Q: What does HSE06 give for Ru2W3C2N3 in P-6m2?
A: The net magnetization is 0.3 μB per atom.